Simulation summary

Formula & System & Method & Remark & Result \\
\hline
(101)-oriented alpha-cristobalite SiO2 with a silanol number of 4.9 OH/nm2 (all single silanols) & reaction O-H* + Si2H6 → O-SiH2(SiH3)* + H2 (first ligand exchange), in-plane supercell area of 1.63 nm² & HSE06-D3(BJ)//r²SCAN+rVV10 & r2SCAN+rVV10 missed its lab check on barriers & activation barrier (from the adsorbed state) 1.69 eV; transition-state energy (relative to the separated reactants) 1.26 eV; reverse barrier (from the adsorbed products) 2.27 eV; overall barrier (largest rise from any state to a later one, desorption included) 1.69 eV \\
underdense amorphous InGaZnO4 of density 5.53 g/cm³ & O vacancy (charge +1; the missing O was bonded to 3 In; nearest metals In at 1.9 Å, In at 2.0 Å, In at 2.6 Å, Ga at 2.9 Å and In at 3.1 Å) & r2SCAN meta-GGA & not checked against measurements; a learned potential made the glass; this form is never the stable one in HSE06 & standard deviation of the whole ESR pattern from In, Ga and H hyperfine splittings 280.7 mT; standard deviation of the whole ESR pattern from In, Ga and H hyperfine splittings (without the nucleus that adds most) 145.8 mT; participation ratio of the spin (as a share of a cell of about 170 atoms) 0.055 \\